First-principles data

Within r2SCAN+U, MnFeF6 [P4/mmm] is found to have a volume per atom of 14.3 Å^3/atom.
dysprosium metaborate (DyB3O6) [C2/c] was studied in r2SCAN+rVV10, where its elastic shear modulus equals 65 GPa and its Young's modulus equals 170 GPa.
Fe9NbO16 [P3m1] was studied in r2SCANh, where its heat of formation equals -1.93 eV atom⁻¹.
CsMg2Au2 [I4/mmm] was studied in DFT-PBE, where its net spin moment equals 0.00 μ_B/atom.
Within a learned potential, on a structure that the potential relaxed and DFT didn't, OsTa3S6 [P6322] is found to have a volume of the MLFF-optimized structure without DFT optimization of 16.73 Å^3/atom, a MLFF formation energy E_form of the MLFF-optimised structure without DFT re-optimisation of -1.053 eV atom⁻¹ and a ML-potential decomposition energy (negative if stable, structure relaxed by the potential and not by DFT) of 35 meV atom⁻¹.
infinite-layer CaFeO2 [P4/mmm] was studied in r2SCAN+U, where its compression modulus equals 126 GPa.
Within DFT-HSE06, LiVFeSi [F-43m] is found to have a calculated minimum direct band gap of 1.76 eV.
Within r2SCAN+U+rVV10, InMoI2Br4 [Pmma] is found to have a volume per atom of 33.8 Å^3/atom.